Simulation summary

With r²SCAN, we obtain for PrNiC2 [Amm2] a net magnetic moment μ of 0.63 μ_B/atom.
With GGA-PBEsol, we obtain for Co<sub>3</sub>Ti<sub>2</sub> [I4/mmm, no. 139] (constrained to the Fe<sub>2</sub>Co<sub>3</sub> lattice) a net magnetic moment μ of 0.19 μ_B/atom.
With LDA (VWN), we obtain for MnSe<sub>2</sub> [P-3m1, no. 164] (constrained to the MnS<sub>2</sub> lattice) a net magnetic moment μ of 0.79 μ_B/atom. Experiment gives MnSe2 (P-3m1) a saturation moment per atom of 1.3 μB (monolayer, film, approximate, MBE-grown on GaSe-seeded GaAs).
With GGA-PBEsol, we obtain for Cu2MnGeSe3Te [Cm] a net magnetic moment μ of 0.58 μ_B/atom.
Calculations on Nd<sub>2</sub>PSb [P4/mmm, no. 123] with HSE06+SOC (remark: not the ground state) yield a net magnetic moment μ of 1.49 μ_B/atom.
Calculations on OsNaO<sub>3</sub> [R-3c, no. 167] with r²SCAN yield a net magnetic moment μ of 0.00 μ_B/atom.
Calculations on MoSrF<sub>6</sub> [P312, no. 149] ((11-20)-plane biaxial strain: -0.8%) with r²SCAN yield a net magnetic moment μ of 0.25 μ_B/atom.
With optB88-vdW, we obtain for CoNi2 [I4/mmm] (+1% biaxial strain in the (001) plane) a net magnetic moment μ of 0.97 μ_B/atom.